First-principles data

With Stillinger-Weber (force field), we obtain for Hg6ZnS2Se5 (R3m, No. 160) a Voigt–Reuss–Hill shear modulus of 21.04 GPa, a polycrystalline Young's modulus (Hill) of 56.32 GPa, an elastic tensor component C11 of 91.74 GPa, an elastic tensor component C12 of 45.29 GPa, an elastic tensor component C13 of 40.19 GPa and an elastic tensor component C33 of 88.56 GPa.
Calculations on TiNb2N3 (Cm, No. 8) with PBEsol yield an atomic volume of 10.3 Å3/atom.
With LDA, we obtain for 211 MAX phase Ti2AlC an electronic DOS in a window of about ±0.2 eV centered on the Fermi energy of 0.331 states/eV per atom.
Calculations on Fe4Zn3GaAl4 (Imm2) with LDA (remark: doubtful: it includes the strain energy of another functional's geometry) yield a ΔH_f of -0.18 eV atom⁻¹.